First-principles data

Task: estimate the r2SCAN+rVV10 result for a single In adatom at a type-A step edge (square microfacet) of Rh(111) (remark: this method missed its lab check on metal adatoms; the slab's magnetism may be an artefact).
Answer: adsorption energy at the step's foot, from the free atom (negative if bound) -4.750 eV